Task: estimate the r2SCAN+DMFT at 600 K with a fixed double counting, paramagnetic result for LiCo2Ga in I4/mmm (double counting: fixed, bands: r2scan, kelvin: 600).
Answer: PM-state E_gap (DMFT) 0.0 eV

Q: What does r2SCAN+rVV10 give for NiCuAuSe in Pm?
A: The largest atomic magnetic moment is 0.90 μB, the spontaneous magnetization is 0.00 T, the magnitude of the spin polarisation of the Fermi-level density of states is 0.00 % and the lowest energy among non-FM spin configurations, referenced to FM is -21 meV per magnetic atom.

Q: What does r2SCAN meta-GGA give for CaSiO3 in I4/mcm?
A: The ρ_calc is 4.24 g cm⁻³, the E_compound − E_competing phases is 194 meV/atom and the cohesion energy is 6.14 eV atom⁻¹.
As measured, CaSiO3 (pseudowollastonite (triclinic), P-1) has a density of 2.899 g/cm³ (298 K).

Q: What does r2SCAN+U give for In2O3 in R-3 (no spin)?
A: The enthalpy of formation is -1.90 eV atom⁻¹.
Experimentally, In2O3 (Ia-3) has a formation enthalpy of -930.9 kJ/mol, or -1.93 eV/atom (298 K).

Q: What does r2SCAN meta-GGA give for Ti3Mn2Si3 in P63/mcm?
A: The volume per atom is 13.6 Å³/atom.

Task: estimate the r2SCAN meta-GGA result for Ba3InN3 in P21/m.
Answer: enthalpy of formation -0.63 eV atom⁻¹

Task: estimate the r2SCAN meta-GGA result for the (112) surface of Mn4NiIr2Ga in I-4m2.
Answer: γ_surf 2.04 J m⁻²

Task: estimate the r2SCAN+rVV10 result for Zn3Sb2P4 in P21/c.
Answer: volume per atom 22.9 Å³/atom

Task: estimate the r2SCAN+rVV10 result for GeSbAsSe5 in P212121.
Answer: net spin moment 0.00 Bohr magnetons per atom

Q: What does r2SCAN meta-GGA give for V6Fe12Ga5Ge in Cmmm?
A: The B0 is 160 GPa.

Task: estimate the r2SCAN+rVV10 result for SiAs2Se7 in P63mc.
Answer: volume per atom 26.4 Å³/atom

Q: What does r2SCAN meta-GGA give for ScGeO2(BO3) in Pnnm?
A: The ρ_calc is 3.69 g cm⁻³, the E_compound − E_competing phases is 149 meV/atom and the cohesion energy is 6.12 eV atom⁻¹.

Q: What does r2SCAN meta-GGA give for Al5N4 in P-3m1?
A: The enthalpy of formation is -1.12 eV atom⁻¹.

Q: What does r2SCANh give for GeTcO4 in Cmmm?
A: The enthalpy of formation is -1.76 eV atom⁻¹.

Task: estimate the r2SCAN meta-GGA result for BaBi2SnS6 in C2/c.
Answer: calculated Eg 1.46 eV

Q: What does r2SCAN meta-GGA give for VPd5 in C2/m?
A: The calculated Eg is 0.00 eV.

Task: estimate the r2SCAN meta-GGA result for ThC in R3m.
Answer: shear elastic modulus 38 GPa and elastic modulus (E) 104 GPa

Task: estimate the HSE06, with r2SCAN's spin-orbit correction result for Na3AcBi2Se4S2 in C2/m (light: 520, lifetime: 1, gap: HSE06, bands: semilocal).
Answer: calculated absorber band gap in the cell 2.05 eV

Q: What does r2SCAN meta-GGA give for YMn2AlC in Cmcm?
A: The ρ_calc is 5.15 g cm⁻³, the cohesion energy is 4.63 eV atom⁻¹ and the electronic density of states at the Fermi level N(EF) is 0.323 per eV per atom.

Q: What does r2SCAN+rVV10 give for CrFe3As3 in P21/m?
A: The enthalpy of formation is -0.11 eV atom⁻¹.

Q: What does r2SCAN meta-GGA give for MgRh3 in Imm2?
A: The ρ_calc is 9.79 g cm⁻³, the E_compound − E_competing phases is -11 meV/atom, the cohesion energy is 4.77 eV atom⁻¹ and the electronic density of states at the Fermi level N(EF) is 0.60 per eV per atom.

Q: What does r2SCAN meta-GGA give for Cu5ScO4 in Pc?
A: The largest atomic magnetic moment is 0.56 μB, the spontaneous magnetization is 0.00 T, the magnitude of the spin polarisation of the Fermi-level density of states is 0.00 % and the lowest energy among non-FM spin configurations, referenced to FM is -48 meV per magnetic atom.

Q: What does BEEF-vdW against the same mixture relaxed again give for Ti3NbGe2 in Pmm2 (compare: mixture)?
A: The reaction energy for formation from competing phases with the BEEF-vdW functional is 1 meV/atom.

Q: What does DFT (PBEsol) give for ScCo6In4Ga2 in P6/mmm?
A: The shear elastic modulus is 28 GPa and the elastic modulus (E) is 80 GPa.